Simulation summary

| Formula | Space group | System | Functional | Remark | Result | experiment |
|---|---|---|---|---|---|---|
| tetragonal ordered LiIn₀.₅Ga₀.₅Te₂ | I4̄, No. 82 | - | r²SCAN+rVV10 | - | modulus of rigidity 13 GPa; Young's modulus of elasticity 34 GPa | - |
| orthorhombic HfCu₆Ga₂Al₂Ge₂ | Immm, No. 71 | (010) slab | r2SCAN meta-GGA | on the HfGa2Ge2 side of (010), nearest to Ga and Hf | energy barrier for NH₃ dissociation from the molecularly adsorbed state (r²SCAN) 1.16 eV; ETS for NH₃ dissociation in r2SCAN -0.18 eV; DFT-r2SCAN energy of side-by-side NH₃ dissociation products -0.84 eV | - |
| MgZr4Pt4Au2Pb4Sn | I-4 | - | r²SCAN+rVV10 | - | modulus of rigidity 32 GPa; Young's modulus of elasticity 89 GPa | - |
| hexagonal vanadium arsenide (VAs) | P6₃/mmc, No. 194 | (101̄0) slab | r2SCAN meta-GGA | on (10−10), with the saddle 0.17 eV below the gas | dissociative adsorption barrier of gas-phase NH₃ (r2SCAN) 0.00 eV | - |
| platinum (Pt) | - | - | DFT-LDA | - | mean specific surface energy of the Wulff polyhedron 2.15 J/m2; relative area of the most exposed facet family in the Wulff construction 44 %; flatness of the equilibrium crystal habit 1; elongation of the Wulff shape 1; equilibrium morphology sphericity 0.95; E_form (5 nm NP) 0.250 eV/atom | mean surface energy = 2.28 J/m² (solid at melting point) |
| MoOsIr2 | P2/m | - | r2SCAN meta-GGA | - | formation enthalpy -0.22 eV/atom | - |
| K3Sc3PoSe5 | P21/m | - | r2SCAN meta-GGA | - | calculated energy band gap 0.73 eV | - |
| tetragonal ordered Hf₀.₂₅Zr₀.₇₅O₂ | P4̄2m, No. 111 | - | HSE06 hybrid DFT | - | calculated energy band gap 5.82 eV | - |